CH2CO* + O* → CHCO* + OH* on Ru(10-11) | rev-vdW-DF2 (remark: this method missed its lab check) | transition-state energy relative to the separately adsorbed reactants 1.44 eV